Simulation summary

Q: What does transition-state theory on optB88-vdW//r2SCAN+rVV10 give for the reaction [C5H14NSi]* + AlMe3 → Me* + [C5H14NSi]AlMe2* (AlMe3 = trimethylaluminium) at a full inhibitor layer of (dimethylamino)trimethylsilane (bound by SiMe3(NMe2) → SiC5H14N* + ½ H2; 1.9 per nm²) on bare Ru(0001) (1.57 nm² cell, gas at 10 Pa) (remark: not checked against measurements; an unconfirmed saddle; other bonds change too; with estimated vibrations)?
A: The log10 of the net rate per site in s⁻¹, ignoring competing reactions (150 °C) is -9.2, the log10 of the net rate per site in s⁻¹, ignoring competing reactions (250 °C) is -7.7 and the log10 of the net rate per site in s⁻¹, ignoring competing reactions (350 °C) is -7.2.

Q: What does transition-state theory on r2SCAN+rVV10 give for the reaction [C4H10O3P]H* + MoOCl4 → [C4H10O3P]MoOCl3* + HCl at a full inhibitor layer of butylphosphonic acid (bound by BuPO3H2 → PC4H10O3* + ½ H2; 5.4 per nm²) on clean W(110) (in-plane cell area 1.48 nm², pressure of the gas 10 Pa) (remark: not checked against measurements; each molecule is taken to wait as the bound ion; from a constrained structure, not a true saddle; its electronic state is in doubt; the adsorbed precursor is ionized, so this holds only at about one per cell; the final products' energy is unknown; with estimated vibrations)?
A: The log10 of the net rate per site in s⁻¹, ignoring competing reactions (250 °C) is -19.9, the log10 of the net rate per site in s⁻¹, ignoring competing reactions (400 °C) is -12.8 and the log10 of the net rate per site in s⁻¹, ignoring competing reactions (550 °C) is -8.3.